We ran RPBE on rescaled rev-vdW-DF2 geometries on one Zr dopant at a first-layer Mo lattice site of the Mo(100) slab (remark: the same calculation in rev-vdW-DF2 missed its lab check on pure metals) and found that its substitution energy (Zr taken from solid Zr, Mo returned to solid Mo) is -1.19 eV and its segregation energy (from the like site 4.6 Å deep, negative if this site is favored) is -1.41 eV.

When substitutional Ir at the Zr site 4.6 Å below the Si-terminated ZrSi$_2$(021) surface (axes c < a < b) is calculated with rev-vdW-DF2 (remark: this method missed its lab check on pure metals), the substitution energy (Ir taken from solid Ir, Zr returned to solid Zr) is 2.84 eV.

We ran RPBE on rescaled rev-vdW-DF2 geometries on Ir in place of one Si atom in the top plane of the Si/Ti-terminated TiSi(210) surface (axes b < c < a) (remark: the same calculation in rev-vdW-DF2 missed its lab check on pure metals) and found that its substitution energy (Ir taken from solid Ir, Si returned to solid Si) is 0.91 eV and its segregation energy (from the like site 5.0 Å deep, negative if this site is favored) is 0.28 eV.

When a substitutional rhodium impurity on a host site 3.9 Å below the stepped (10$\bar{1}$5) face of ruthenium is calculated with rev-vdW-DF2 (remark: this method missed its lab check on pure metals), the substitution energy (Rh taken from solid Rh, Ru returned to solid Ru) is -0.02 eV.

We ran r²SCAN on Pt on Zr's site in amorphous ZrB2 (mean over sites) (remark: not checked against measurements; a learned potential made the glass) and found that its substitution energy (against bulk Pt and bulk Zr) is 1.61 eV.

We ran PBEsol on r2SCAN geometries on La substituting for Ru in amorphous Ru$_{70}$Ta$_{30}$ (mean over sites) (remark: not checked against measurements; a learned potential made the glass) and found that its substitution energy (against bulk La and bulk Ru) is 1.79 eV.

When substitutional Ru at the Si site 5.0 Å below the Ni/Si-terminated NiSi(010) surface (axes b < a < c) is calculated with BEEF-vdW on rescaled rev-vdW-DF2 geometries (remark: the same calculation in rev-vdW-DF2 missed its lab check on pure metals), the substitution energy (Ru taken from solid Ru, Si returned to solid Si) is 2.51 eV.

We ran BEEF-vdW on rescaled rev-vdW-DF2 geometries on substitutional As at the Ti site 5.1 Å below the Si/Ti-terminated Ti$_5$Si$_3$(0001) surface (As relaxes off the site) (remark: the same calculation in rev-vdW-DF2 missed its lab check on pure metals) and found that its substitution energy (As taken from gaseous AsH3 minus 3/2 H2, Ti returned to solid Ti) is 1.27 eV.